Simulation summary

crystal	symmetry	functional	bulk elastic modulus [GPa]
Mn4Fe3Al2	P-1	DFT (r2SCAN)	103
triclinic Lu8PdGe3O20	#1	DFT (r2SCAN)	107
hexagonal GdPdZn	#189	DFT (r2SCAN)	93
CuZn2GaTe4	I-42m	r2SCAN+rVV10	55
monoclinic Y2MnFeO6	#14	r2SCAN+U	186
Ni2InGe	P21/m	DFT (r2SCAN)	124
orthorhombic YGaN2	#33	DFT (r2SCAN)	145
rhombohedral Mn3TeO6	#148	r2SCAN+U	130
tetragonal MoGeSi	#129	DFT (r2SCAN)	194
C4H10ONBr	P21/c	r2SCAN+rVV10	16
arsenopyrite-type RuSbTe	P21/c	DFT (r2SCAN)	114
Pr2HgO2	I4/mmm	DFT (r2SCAN)	70
cubic Y2MgTe4	#227	r2SCAN+rVV10	45
orthorhombic YRuSi	#62	DFT (r2SCAN)	138
Ag4AlF7	C2/m	r2SCAN+rVV10	56
triclinic Ca2AlSnSi2O9F	#1	DFT (r2SCAN)	126